Simulation summary

Calculations on the (10-12) facet of Ca5P3 [P63/mcm, #193] with r2SCAN+rVV10 yield a surface formation energy of 0.83 J m-2.
Calculations on ZnPtCrO3 [R-3m, #166] with r2SCAN+U yield a volume of 11.4 Å3/atom.
With r2SCAN+U, we obtain for NiFe2O4 [P4122, #91] a heat of formation of -1.60 eV per atom. Experimentally, NiFe2O4 (trevorite, Fd-3m) has a formation enthalpy of -258.1 kcal/mol.
Calculations on the (201) surface of Y2Be2SiO7 [P-421m] with r2SCAN yield a surface formation energy of 1.46 J m-2.
Calculations on the (100) facet of NaBaTiTaO6 [F-43m, #216] with r2SCAN yield a surface formation energy of 1.04 J m-2.
Calculations on the (10-10) surface of MoN [P3m1] with r2SCAN yield a surface formation energy of 2.18 J m-2.
Calculations on the (041) facet of HfZn3 [Cmcm, #63] with r2SCAN yield a vacuum work function of 4.59 eV.
With r2SCAN+DMFT at 600 K with a fixed double counting, we obtain for Fe2PdPt [P4/mmm, #123] (double counting: fixed, bands: r2scan, kelvin: 600) a proportion of states on the magnetic ions at the poorer edge of the DMFT band gap, defined as 0 if the gap is absent or set by a broad band of 0.00 % and an average long-lived magnetic moment of the Fe atoms from DMFT of 2.63 μ_B.
With r2SCAN, we obtain for the (114) facet of CrRu4Ga2Al [I4/mmm, #139] a vacuum work function of 4.71 eV.
Calculations on Mn3PtN antiperovskite with the RPA on a reaction (on r2SCAN's orbitals) yield a ΔE_rxn for Mn(s) release (RPA) of 0.31 eV per Mn atom.
Calculations on TiTa4B6 [Cmmm] with r2SCAN yield a ρ_calc of 12.02 g cm⁻³, an energy above the lowest-energy combination of other phases of 12 meV atom⁻¹, an E_coh of 7.63 eV per atom and a total density of states (TDOS) at EF of 0.18 per eV per atom.
With r2SCAN+rVV10, we obtain for Ag2RhSiSe5 [P21/m, #11] a calculated electronic band gap of 0.80 eV.
Calculations on CaGeP2 [I-42d, #122] with the relaxation of a second structure type (r2SCAN) yield a calculated change in the Kohn–Sham gap on adopting the α-NaFeO2 structure type of -1.11 eV and a volumetric change ΔV/V on adopting the α-NaFeO2 structure type of -12.9 %.
With r2SCAN, we obtain for Hf2W2MoTc2Zn [P4/mmm, #123] a ρ_calc of 13.68 g cm⁻³, an E_coh of 6.26 eV per atom and a total density of states (TDOS) at EF of 0.30 per eV per atom.
With r2SCAN, we obtain for the (211) facet of Si7C [P-43m, #215] a surface formation energy of 1.23 J m-2.
Calculations on Na2SeI6 [Fddd, #70] with r2SCAN+rVV10 yield a volume of 37.6 Å3/atom.
Calculations on the (110) facet of Mn2C [Pnnm, #58] with PBEsol yield a surface formation energy of 2.55 J m-2.
With r2SCAN, we obtain for ZnAl2B2ON4 [P21] a volume of 9.8 Å3/atom.
With HSE06, we obtain for ZnNiO2 [I41/amd] a modulus of elasticity (HSE06) of 239 GPa, a modulus of rigidity from HSE06 of 92 GPa and a bulk modulus (K) of 200 GPa.
With the RPA on the bulk modulus (on r2SCAN's orbitals), we obtain for Nb6WBi [Pm-3] a RPA bulk modulus of 185 GPa.
With r2SCAN+rVV10, we obtain for NiC [R-3m, #166] (remark: the magnetic order is undecided) a maximum local magnetic moment of 0.82 μ_B, a magnetization of 0.46 T, a Fermi-level spin polarization magnitude of 71 % and an energy change from FM to the most stable non-FM ordering of 0.0 meV per magnetic atom.
Calculations on SrInAlO4 [C2/c, #15] with r2SCAN yield a volume of 14.3 Å3/atom.
With r2SCAN+U, we obtain for NiGeWO6 [Pbcn, #60] a volume of 10.2 Å3/atom.
With r2SCAN+U, we obtain for NaFe2SbO6 [Pbcm, #57] a ρ_calc of 5.02 g cm⁻³ and an energy above the lowest-energy combination of other phases of 73 meV atom⁻¹.